Calculated properties

amorphous In-Ga-Zn oxide (In:Ga:Zn = 5:1:3), In atom (bonded to 5 O; to 6 O without the defect; 2.82 Å from the defect) at an O vacancy (charge +2; the missing O was bonded to 2 In and 2 Zn; nearest metals Zn at 2.3 Å, In at 2.6 Å, Zn at 2.8 Å, In at 2.8 Å and Ga at 3.1 Å) by HSE06 on r2SCAN geometries (remark: such values missed their lab check, which had only other elements; a learned potential made the glass; includes a lasting rearrangement of the glass; the sign means little, as η is near 1) -> C_Q (e²qQ/h) of ¹¹⁵In 180 MHz
amorphous In-Zn oxide (In:Zn = 1:3), Zn atom (with a share of the trapped electrons; neighbours O at 1.97, 1.97 and 2.07 Å; nearest metal Zn at 2.52 Å; 2.16 Å from the defect) at interstitial H (charge -1; as a hydroxyl; nearest metals Zn at 2.2 Å, Zn at 2.4 Å, Zn at 2.4 Å, Zn at 2.4 Å and Zn at 2.4 Å) by LAK on r2SCAN geometries (remark: such values missed their lab check; a learned potential made the glass; it may ionize in a larger cell; metals trap two of the electrons, and in HSE06 such forms are almost never as stable as charge +1) -> C_Q(⁶⁷Zn) 28.0 MHz, ηQ 0.16
monolayer MoS₂, one impact of a neutral 25 eV H atom, incidence ⊥ surface, two top-layer S atoms 1.44 and 1.89 Å off the incident axis, slab T = 0 K, depth from the top host atom (+ below, − above) by r2SCAN molecular dynamics (remark: one trajectory, not a mean) -> depth of the projectile at t = 5.6 fs 1.12 angstrom, depth of the projectile at t = 6.1 fs 1.48 angstrom, depth of the projectile at t = 7.4 fs 2.37 angstrom, depth of the projectile at t = 9.3 fs 3.62 angstrom, depth of the projectile at t = 10.2 fs 4.25 angstrom, depth of the projectile at t = 12 fs 5.50 angstrom
hydrogenation of the surface acac ligand to Hacac* by CH₃OH*, leaving CH₃O*, on Mo(111), Hacac: acetylacetone (enol), acac: acetylacetonate by rev-vdW-DF2 (remark: this method missed its lab check; the saddle has no imaginary mode on a rigid slab) -> activation energy relative to the separately adsorbed reactants 0.10 eV
rutile OsO₂, r2SCAN-relaxed structure by PBEsol -> ⟨vF⟩ 3.69 ×10⁵ m/s
the reaction CH3Br* → CH3* + Br* on Al-terminated γ-TiAl(110) by r2SCAN+rVV10//rev-vdW-DF2 (remark: not checked against measurements; the slab's lower magnetic state isn't used) -> reaction energy with each species adsorbed separately -1.26 eV
Al segregated to the Σ11 (113)[11̄0] symmetric tilt GB in face-centred cubic Cu, GB solute coverage = 1.18 atoms nm⁻² by r2SCAN (remark: this method missed its lab check) -> impurity segregation energy at its preferred segregation site, relative to its preferred site in bulk copper (negative if bound) -0.10 eV
an O vacancy near the interface of SiO2 on Si(001) under 1.5% biaxial tension, 2.7 Å into the amorphous SiO2 from interface 1, at a site bonded to 2 Si by r2SCAN (remark: one site in one model; one charge is only metastable; the same calculation in HSE06 missed its lab check) -> +1/0 trap level above the silicon valence band edge -2.84 eV
cubic Al (Fm3̄m, cubic), cleavage along a (111) plane decorated with H interstitials, 2 H per primitive in-plane unit cell (planar density 29.04 × 10¹⁴ cm⁻²), electrically neutral cell, fracture plane between layers originally 2.30 Å apart by RPBE on rescaled r2SCAN geometries (remark: not checked against measurements; the guests by themselves already part the crystal) -> W_sep(with H) − W_sep(pure) per H atom for rigid cleavage -0.08 eV, ideal cleavage strength (rigid separation, estimated at the opening where the r2SCAN stress peaks) 9.06 GPa, relative shift of the maximum traction from the pure-crystal value, estimated at the opening of maximum traction in r2SCAN -16.2 %
reaction EtCpH* → (EtCp)* + H* on Si-terminated IrSi(011) (axes b < a < c), EtCpH: 1-ethylcyclopentadiene by harmonic transition-state theory on optB88-vdW//rev-vdW-DF2 (remark: the same calculation in rev-vdW-DF2 missed its lab check on barriers) -> base-10 logarithm of the forward reaction rate constant in s⁻¹ at 200 °C 5.6, base-10 logarithm of the forward reaction rate constant in s⁻¹ at 300 °C 6.9, base-10 logarithm of the forward reaction rate constant in s⁻¹ at 400 °C 7.9, log10 of the reverse rate coefficient in s⁻¹ per surface site at 300 °C, for unit coverages of the reacting species 8.0, base-10 logarithm of the reactive sticking coefficient at 300 °C 0.0
N on Sb's site in free-standing monolayer antimonene (buckled honeycomb) by r2SCAN+rVV10 with spin–orbit coupling (remark: depends on the cell's size; such values missed their lab check) -> (0/-1) acceptor level above the valence band 1.29 eV, (0/-1) acceptor level below the conduction band -0.06 eV, (0/-1) charge transition level relative to the vacuum level -3.51 eV
nonpolar orthorhombic Pbcn HfO₂ co-doped with 12.5% Al on the cation sublattice and 6.25% F on the anion sublattice, no applied stress, one SQS realization with cell contents Hf₂₈Al₄O₆₀F₄ by HSE06 on r2SCAN+rVV10 geometries (remark: not checked against measurements; a more distorted form of the stress-free polar phase is lower) -> relative energy with respect to the ferroelectric Pca2_1 phase -56.5 meV per formula unit